Simulation summary

| Formula | Case | Method | Remark | Change in standard Gibbs free energy at 25 °C [kJ/mol] |
|---|---|---|---|---|
| aqueous conversion of [MoF4(OH)2]²⁻ (octahedral, triplet) to [MoOF4(H2O)]²⁻ (octahedral, singlet) | water in the balanced reaction taken as liquid | r²SCAN-D4/SMD//B3LYP-D4 with no outer waters | not checked against measurements | 104.1 |
| the aqueous conversion of [CeF2(H2O)6]²⁺ (dodecahedral, singlet) to [CeF2(H2O)7]²⁺ (tricapped trigonal prismatic, singlet) | balanced by liquid water | r²SCAN-D4/SMD//B3LYP-D4 with no outer waters | not checked against measurements | 17.5 |
| aqueous conversion of [Ti(C7H4O3)(OH)2(H2O)2] (distorted octahedral, singlet, ligand bound by 1 carboxyl O and 1 phenolic O) to [Ti(C7H5O3)(OH)3] (trigonal bipyramidal, singlet, ligand bound by 1 carboxyl O and 1 phenolic O, protonated at carboxyl O) | balanced by liquid water; ligand, in any protonation state: salicylate | r²SCAN-D4/SMD//B3LYP-D4 with no outer waters | not checked against measurements | 9.4 |
| the aqueous conversion of [Zr(C3H2O4)2(H2O)4] (square antiprismatic, singlet, ligand bound by 4 carboxyl O) to [Zr(C3H2O4)(C3H3O4)(OH)(H2O)3] (pentagonal bipyramidal, singlet, ligand bound by 3 carboxyl O, protonated at carboxyl O) | balanced by liquid water; ligand, in any protonation state: malonate | r²SCAN-D4/SMD//B3LYP-D4 with no outer waters | not checked against measurements | 7.9 |
| aqueous conversion of [WO2(C6H5O3)(OH)(H2O)] (distorted octahedral, singlet, ligand bound by 1 carbonyl O and 1 phenolic O) to [WO2(C6H5O3)(OH)] (trigonal bipyramidal, singlet, ligand bound by 1 carbonyl O and 1 phenolic O) | balanced by liquid water; ligand, in any protonation state: maltolate | r²SCAN-D4/SMD//B3LYP-D4 with no outer waters | not checked against measurements | 11.8 |
| aqueous conversion of [Cu(C2O4)(OH)]²⁻ (linear, singlet, ligand bound by 1 carboxyl O) to [Cu(C2O4)(OH)]²⁻ (T-shaped, singlet, ligand bound by 2 carboxyl O) | ligand, in any protonation state: oxalate | ωB97M-V/SMD//B3LYP-D4 with no outer waters | not checked against measurements | 1.4 |
| aqueous conversion of [Zn(NH2OH)(OH)(H2O)4]⁺ (octahedral, singlet, ligand bound by 1 amine N, protonated at O on N) to [Zn(NH2OH)(OH)(H2O)3]⁺ (trigonal bipyramidal, singlet, ligand bound by 1 amine N, protonated at O on N) | balanced by liquid water; ligand, in any protonation state: hydroxylamine | PBE0-D3(BJ)/SMD//B3LYP-D4 with no outer waters | not checked against measurements | 4.0 |
| aqueous conversion of [Y(SO4)(H2O)7]⁺ (square antiprismatic, singlet, ligand bound by 1 sulfuryl O) to [Y(SO4)(H2O)6]⁺ (square antiprismatic, singlet, ligand bound by 2 sulfuryl O) | balanced by liquid water; ligand, in any protonation state: sulfate | ωB97M-V/SMD//B3LYP-D4 with no outer waters | not checked against measurements | -1.8 |